DFT results

GeSi5 (P2/c), +2% biaxial strain in the (001) plane / HSE06 / longest distance from Ge to its first shell of neighbours 2.421 Å / strain normal to the (001) plane -1.474 %
YAlGeO5 (Pbam) / r²SCAN / longest distance from Ge to its first shell of neighbours 1.908 Å
monoclinic C3Ge4Si6Sn (Cm), -1.5% uniaxial strain along [100] / PBEsol / longest distance from Ge to its first shell of neighbours 2.752 Å
orthorhombic Ge3Ni2Si (Aem2) / r²SCAN / longest distance from Ge to its first shell of neighbours 3.124 Å